DFT results

Nb2Pd [I4/mcm]
functional: AM05
remark: doubtful: it includes the strain energy of another functional's geometry
energy of formation: -0.08 eV/atom

TaZrC2 (tantalum zirconium carbide) [Pmmn, No. 59]
functional: MACE-MPA-0 (machine-learned potential)
energy of formation: -0.81 eV/atom